Calculated properties

Q: What does r2SCAN+rVV10 give for Ni2CoSe4 (Cm)?
A: The K0 is 88 GPa.

Q: What does r2SCAN+rVV10 give for AgPtSbS3 (P2_12_12_1)?
A: The K0 is 45 GPa.